Calculated properties

r²SCAN-D4//ωB97X-D3(BJ) run on gas-phase dissociative electron attachment e⁻ + Te(SiMe3)F → Te(SiMe3)⁻ + F (remark: not checked against measurements) finished: 0 K thermochemical limit for the reaction = 1.25 eV
r²SCAN-D4//ωB97X-D3(BJ) run on process e⁻ + SiF₂(NH₂) → SiF₂ + NH₂⁻ (dissociative attachment, gas phase) (remark: not checked against measurements) finished: 0 K thermochemical limit for the reaction = 2.21 eV
B2GP-PLYP-D3(BJ)//ωB97X-D3(BJ) run on the gas-phase dissociative electron attachment e⁻ + GeCl2(OH) → GeCl(OH) + Cl⁻ (remark: not checked against measurements) finished: 0 K thermochemical limit for the reaction = -1.72 eV
B2GP-PLYP-D3(BJ)//ωB97X-D3(BJ) run on CF₃CFCl + F⁻ channel of DEA to gaseous C₂F₅Cl, parent molecule: chloropentafluoroethane (remark: not checked against measurements) finished: 0 K thermochemical limit for the reaction = 1.49 eV
PBE0-D3(BJ)//ωB97X-D3(BJ) run on dissociative attachment process e + MoO₃ → O + MoO₂⁻ in the gas phase (remark: not checked against measurements) finished: 0 K thermochemical limit for the reaction = 3.65 eV
CCSD(T)//ωB97X-D3(BJ) run on gas-phase ion-pair dissociation e⁻ + SnHI₂ → SnHI⁺ + I⁻ + e⁻ (remark: not checked against measurements) finished: 0 K thermochemical limit for the reaction = 7.06 eV
r²SCAN-D4//ωB97X-D3(BJ) run on H-atom loss on electron ionization of gaseous ZnH(CF₃) (products: Zn(CF₃)⁺ + H + 2 e⁻) (remark: not checked against measurements) finished: 0 K thermochemical limit for the reaction = 11.49 eV
CCSD(T)//ωB97X-D3(BJ) run on the gas-phase dissociative electron attachment e⁻ + CHF2CF2 → C2HF3⁻ + F, parent molecule: 1,1,2,2-tetrafluoroethyl radical (remark: not checked against measurements) finished: 0 K thermochemical limit for the reaction = 3.16 eV
r²SCAN-D4//ωB97X-D3(BJ) run on reaction LaCl₃(PH₃)(g) + e⁻ → LaCl₃⁻(g) + PH₃(g) (remark: not checked against measurements) finished: 0 K thermochemical limit for the reaction = -0.85 eV
r²SCAN-D4//ωB97X-D3(BJ) run on gas-phase dissociative electron attachment e⁻ + PCl2(SMe) → PCl2 + SMe⁻ (remark: not checked against measurements) finished: 0 K thermochemical limit for the reaction = 0.84 eV
ωB97M-V//ωB97X-D3(BJ) run on gas-phase ion-pair dissociation e⁻ + SbO₂(OH) → SbO(OH)⁺ + O⁻ + e⁻ (remark: not checked against measurements; unsure, as CCSD(T) disagrees) finished: 0 K thermochemical limit for the reaction = 10.29 eV
CCSD(T)//ωB97X-D3(BJ) run on the gas-phase dissociative electron attachment e⁻ + SiMe2(NHMe) → SiMe2⁻ + NHMe (remark: not checked against measurements) finished: 0 K thermochemical limit for the reaction = 2.70 eV
ωB97M-V//ωB97X-D3(BJ) run on process RhBr₃(g) + e⁻ → RhBr₂(g) + Br⁺(g) + 2e⁻ (remark: not checked against measurements; a ground state's spin is unsure) finished: 0 K thermochemical limit for the reaction = 13.28 eV
B2GP-PLYP-D3(BJ)//ωB97X-D3(BJ) run on gas-phase dissociative ionization e⁻ + ZnEt2(NCMe) → ZnEt(NCMe)⁺ + C2H5 + 2 e⁻, NCMe: acetonitrile (remark: not checked against measurements) finished: 0 K thermochemical limit for the reaction = 7.54 eV
PBE0-D3(BJ)//ωB97X-D3(BJ) run on gas-phase dissociative ionization e⁻ + tBuF → CH3CFCH3 + CH3⁺ + 2 e⁻, parent molecule: tert-butyl fluoride finished: 0 K thermochemical limit for the reaction = 13.62 eV
r²SCAN-D4//ωB97X-D3(BJ) run on gas-phase dissociative electron attachment e⁻ + ZnMe(nBu) → ZnMe⁻ + nBu (remark: not checked against measurements) finished: 0 K thermochemical limit for the reaction = 1.97 eV